Simulation summary

RPBE on rescaled PBEsol geometries run on Co (#194), open step along [1-100] on the (0001) surface, stepped (1 1 -2 10) face without reconstruction, monolayer steps, 6.1 Å terrace width, two alternating step edges averaged (remark: the same calculation in r2SCAN+rVV10 missed its lab check) finished: E_step per period along the step = 743 meV, E_step per unit length = 170.6 meV/Å
RPBE on rescaled PBEsol geometries run on Cu (#225), step along [1-12] on the (110) surface, vicinal model: unreconstructed (7 5 -1), single-height steps, terrace width = 6.2 Å (remark: the same calculation in r2SCAN+rVV10 missed its lab check) finished: E_step per period along the step = 122 meV, E_step per unit length = 27.0 meV/Å